Crystal & Case & Method & Remark & Result \\
\hline
oxygen vacancy near the a-Al$_2$O$_3$/a-InGa$_3$Zn$_2$O$_8$ interface & 4.9 Å from interface 1 in a-InGa$_3$Zn$_2$O$_8$, coordinated by 1 Ga, 1 In and 1 Zn & TASK & one site in one model; a metastable level in HSE06; the glass itself may hold the carrier; the same calculation in HSE06 missed its lab check & trap energy E$_T$ − E$_V$ for the +1/0 transition, with respect to the a-InGa$_3$Zn$_2$O$_8$ valence band 1.96 eV \\
W_Ga defect near the interface between amorphous HfO$_2$ and the amorphous InGa$_3$Zn$_2$O$_8$ beneath it & in the amorphous InGa$_3$Zn$_2$O$_8$, 1.5 Å away from interface 1 & r2SCAN & one site in one model; one charge is only metastable; the glass itself may hold the carrier; includes a wider rearrangement of the stack; the same calculation in HSE06 missed its lab check & trap energy E$_T$ − E$_V$ for the +3/+2 transition, with respect to the a-InGa$_3$Zn$_2$O$_8$ valence band 2.41 eV \\